Calculated properties

crystal  system  method  shortest bond length Mo-Mo [Å]  longest bond length Mo-Mo [Å]  bond length Mo-O (to the adsorbate) [Å]
pristine Mo(110)  surface Mo atom (bonded to 10 Mo, and to O of the adsorbate; 0.1 Å above the adsorbate-free surface's top heavy atom) beside intact adsorbed SiMe3(OH), θ = 0.89 nm⁻²  r2SCAN+rVV10  2.73  3.18  2.23